rock-salt TiN (Fm-3m) (-1% biaxial strain in the (110) plane) was studied in LDA (VWN), where its D(E) averaged from about 0.2 eV below to about 0.2 eV above E$_{F}$ equals 0.399 states/eV per atom and its average band velocity magnitude at E$_{F}$ equals 7.324 10⁵ m/s.
Sn$_{5}$C$_{3}$Ge$_{2}$ (I$\bar{4}$m2) (P = 3 GPa) was studied in DFT-LDA, where its D(E) averaged from about 0.2 eV below to about 0.2 eV above E$_{F}$ equals 0.101 states/eV per atom.
Within TPSS, Li$_{6}$CdZn (R$\bar{3}$m) ((0001) plane strained biaxially by -2.4%) is found to have a D(E) averaged from about 0.2 eV below to about 0.2 eV above E$_{F}$ of 0.433 states/eV per atom, a strain-induced change in total energy of 4.374 meV per atom and an average in-plane normal stress (+ tensile, − compressive) of -1.342 GPa.
CdSnO$_{2}$ (P4/mmm) was studied in revTPSS, where its D(E) averaged from about 0.2 eV below to about 0.2 eV above E$_{F}$ equals 0.122 states/eV per atom.